compound  symmetry  system  method  heat of formation [eV per atom]
GaScAl2B2N6  Cm, no. 8  -  PET-OMAD-S (machine-learned potential)  -1.0
As2Se3  R-3m, no. 166  2D slab, 1-layer slab  LDA  -0.1